Simulation summary

formula & symmetry & case & theory & remark & result \\
\hline
the reactant complex of the gas-phase protolysis Nb((CH3)3CN)(N(CH3)2)3 + H2O2 → Nb((CH3)3CN)(N(CH3)2)2(OOH) + HN(CH3)2 & - & singlet & r2SCAN-D4//ωB97X-D3(BJ) & not checked against measurements & relative enthalpy at 298 K (vs. separated reactants) -39.1 kJ mol⁻¹ \\
a single Cu adatom at a B step (with a triangular microfacet) of Ni(111) & - & - & transition-state theory on RPBE & the same calculation in r2SCAN+rVV10 missed its lab check on barriers & edge-diffusion jump rate per path along the base of the step at 25 °C 8.3e+06 s⁻¹; edge-diffusion jump rate per path along the base of the step at 100 °C 1e+08 s⁻¹; edge-diffusion jump rate per path along the base of the step at 250 °C 1.7e+09 s⁻¹; edge-diffusion jump rate per path along the base of the step at 400 °C 8.4e+09 s⁻¹ \\
amorphous Si$_{28}$B$_6$P$_4$O$_{75}$ (BPSG, 3 B : 2 P : 14 Si) & - & reaction B-O + H2S → B-SH + H-O of one molecule with one B-O bond, at one 1.36 Å bond picked for a low product, with the attacked B bonded to 3 O, and the leaving O to 1 B and 1 Si at an angle of 149° to the bond & rev-vdW-DF2 on r2SCAN+rVV10 geometries & barely checked against measurements; the glass is a bond-switching model; probably about 0.2 eV too low, to judge by coupled cluster on molecules & energy of the activated complex relative to the free gas and the bare glass 1.40 eV; transition-state energy above the molecule's lowest state beside the bond 1.67 eV \\
reaction Ir(C2H4)2(acac)* → Ir(CH3C(O)CC(CH3)O)(C2H4)2* + H* on Ir(111) precovered with 2.5 acac per nm² & - & 1.61 nm² cell, acac: acetylacetonate & harmonic transition-state theory on optB88-vdW//rev-vdW-DF2 & the same calculation in rev-vdW-DF2 missed its lab check on clean surfaces' barriers; the barrier may be far too high, as the path may not begin at the reactant's lowest pose; may be too fast, as any rise to the separated fragments isn't counted & log10(k$_f$/s⁻¹) at 200 °C -4.8; log10(k$_f$/s⁻¹) at 300 °C -2.4; log10(k$_f$/s⁻¹) at 400 °C -0.7 \\
a free-standing (111) film of 4 cation layers cut from brookite (Pbca) TiO2 & - & indexed on a 9.2 × 5.4 × 5.1 Å cell, with 4 H2O taken up on each face per 74 Å² cell & r2SCAN+rVV10 & not checked against measurements & average bond length of surface OH bridging 2 metal atoms 2.03 Å; avg. OH Bader charge (at the surface, bound to 2 cations) -0.62 e; average bond length of surface H$_2$O bonded to 1 metal atom 2.13 Å; avg. H$_2$O Bader charge (at the surface, bound to 1 cation) 0.03 e \\
hydroxyl-terminated monoclinic HfO$_2$($\bar{1}$11) with 2.3 terminal and 2.3 bridged OH per nm² & - & band of the O-H stretch of hydrogen-bonded OH bonded to two Hf (the 2nd highest in wavenumber of 3 such; one mode per cell) at the reacting site after the step O-H* + TiCl4 → O-TiCl3* + HCl, 1.3 nm² cell & r2SCAN+rVV10 & the product may have lower forms & mean length of the bonds involved in the stretch 0.990 Å; longitudinal interatomic force constant (Cartesian IFC) of the bond 36.7 eV/Å²; H···O H-bond distance 1.79 Å \\
alpha-Al$_2$O$_3$ & R$\bar{3}$c & Li substitutional on Al (Li$_\text{Al}$), net spin 1 μB at charge -1 and 0 μB at charge -2 & HISS & such values missed their lab check & spectral width of the emission at T = 0 K (e⁻ capture, initial q = -1) 0.84 eV \\
single Sn adatom on θ-TaN(0001) carrying a complete NH layer on the next N sites & - & unreacted with the surface & PBEsol & the same calculation in r2SCAN+rVV10 missed its lab check; the program warned about an electronic state; an idealized termination & E$_b$ = E$_{slab}$ + E$_{atom}$ − E$_{slab}$+atom 2.82 eV \\